At the DFT-r2SCAN level, LaLuB2O6(010) surface (space group P-1, no. 2) shows a surface energy of 1.02 J/m2.